First-principles data

At the DFT-r2SCAN level, LuCo2Si2 (space group Pbcm) shows a V/N of 13.5 Å3/atom.

At the DFT-r2SCAN level, Cu3GaTe4 (space group Pmn21) shows a calculated density of 6.15 g/cm³, a formation energy with respect to competing phases of 17 meV per atom, a cohesion energy of 3.15 eV per atom and a D(E_F) of 0.58 per eV per atom.

According to DFT-r2SCAN, Be2SnP2Se (space group I-4m2) has a calculated density of 4.01 g/cm³, a formation energy with respect to competing phases of 25 meV per atom and a cohesion energy of 3.85 eV per atom.

At the DFT-r2SCAN level, Sn19Ge4 (space group I-43m) shows a bulk modulus of 42 GPa.